DFT results

CaMn2P2 (space group P21/m)
functional: PET-OMat-S (machine-learned potential)
formation energy: -0.70 eV per atom

Ir₄As₄Te₃Se (space group R3, rhombohedral)
functional: r²SCAN
formation energy: -0.51 eV per atom